DFT results

Formula & System & Functional & Remark & Result \\
\hline
the aqueous cleavage of the Si-Si bond of SiH(OSiH3)(SiH3)-SiH3 (a cluster model of silicon's native oxide) by F⁻ & 3 further explicit waters, etchant at 1 mol/L, associative path & DLPNO-CCSD(T)/CBS//B3LYP-D4 plus ωB97M-V/SMD solvation & this method missed its lab check; no saddle was found, so a constrained structure stands in for it & Gibbs free energy of the first transition state (Si-F bond formation) relative to the separated reactants at 25 °C 52.4 kJ mol⁻¹; ΔG‡ of TS2 (Si–Si scission, 25 °C) measured from the separated reactants 69.2 kJ mol⁻¹; free energy of the Si–O bond-forming transition state TS3 relative to the isolated reactants at 25 °C 73.9 kJ mol⁻¹ \\
a-In–Ga–Zn–O with cation ratio In:Ga:Zn = 1:1:4 & O atom (bonded to 1 Ga and 2 Zn; 2.46 Å from the defect) at interstitial H (charge -1; as H on metal; nearest metals Ga at 1.5 Å, Ga at 2.3 Å, Zn at 2.5 Å, Zn at 3.0 Å and Ga at 3.1 Å) & r²SCAN & not checked against measurements; a learned potential made the glass; usually not the lowest form at this charge; without the cell's charged background, about 0.2 eV higher per unit of positive charge; with the core hole its sign may differ & O 1s BE shift (initial state only) vs. mean O BE of the defect-free film -0.34 eV; ΔEB(O 1s, initial state) with respect to the same site in the defect-free cell 0.00 eV \\